* tetragonal MnCd₂S₃ (I4̄m2, no. 119): GGA-PBEsol ρ_calc 4.542 g/cm^3, ⟨dNN⟩ 2.434 Å, cell length a 4.015 Å, lattice parameter c 17.06 Å, ⟨dNN⟩ (Cd site, 4-fold coordination) 2.515 Å
* tetragonal BaCaZr₂O₆ (P4/mmm, no. 123): GGA-PBEsol ρ_calc 5.311 g/cm^3, ⟨dNN⟩ 2.242 Å, cell length a 5.866 Å, lattice parameter c 4.142 Å, ⟨dNN⟩ (Zr site, 6-fold coordination) 2.073 Å
* orthorhombic CdMg₄SSe₄ (Imm2, no. 44): GGA-PBEsol ρ_calc 3.588 g/cm^3, ⟨dNN⟩ 2.543 Å, cell length a 4.185 Å, cell length b 4.188 Å, lattice parameter c 29.44 Å, ⟨dNN⟩ (Mg site, 4-fold coordination) 2.555 Å
* TiSn3S7Se (P3m1): rev-vdW-DF2 ρ_calc 4.333 g/cm^3, ⟨dNN⟩ 2.566 Å, cell length a 3.642 Å, lattice parameter c 23.59 Å, ⟨dNN⟩ (Ti site, 6-fold coordination) 2.481 Å
* W2Ni3Co3 (Amm2): GGA-PBEsol ρ_calc 13.23 g/cm^3, ⟨dNN⟩ 2.479 Å, cell length a 4.110 Å, cell length b 5.048 Å, lattice parameter c 8.715 Å, ⟨dNN⟩ (Ni site, 12-fold coordination) 2.517 Å
* ZrTi3O8 (P-4m2): GGA-PBE ρ_calc 4.045 g/cm^3, ⟨dNN⟩ 1.982 Å, cell length a 3.861 Å, lattice parameter c 9.993 Å, ⟨dNN⟩ (Zr site, 6-fold coordination) 2.089 Å
* cubic magnesium orthogermanate (Mg₂GeO₄) (Fd3̄m, no. 227): r²SCAN ρ_calc 4.395 g/cm^3, ⟨dNN⟩ 1.864 Å, cell length a 8.242 Å, ⟨dNN⟩ (Mg site, 6-fold coordination) 2.060 Å [experiment: density = 4.389 g/cm³ (spinel, single crystal, 298 K), a = 8.255 Å (spinel)]
* hexagonal GaTaC₂ (P6₃mc, no. 186): GGA-PBEsol ρ_calc 8.668 g/cm^3, ⟨dNN⟩ 2.026 Å, cell length a 3.440 Å, lattice parameter c 10.27 Å, ⟨dNN⟩ (Ta site, 4-fold coordination) 2.045 Å